Calculated properties

monoclinic Ag<sub>2</sub>AuMg<sub>3</sub>Pd<sub>6</sub> (C2/m, monoclinic) by PBEsol -> atomic volume 15.5 Å³/atom
trigonal CCuNb<sub>2</sub>S<sub>2</sub> (P3m1, trigonal) by r2SCAN -> atomic volume 14.7 Å³/atom
MoSi2-type AlAu<sub>2</sub>, biaxially strained by -1% in the (001) plane by SOGGA -> atomic volume 15.8 Å³/atom
Ba2Mg3Si (R-3m) by HSEsol -> atomic volume 28.6 Å³/atom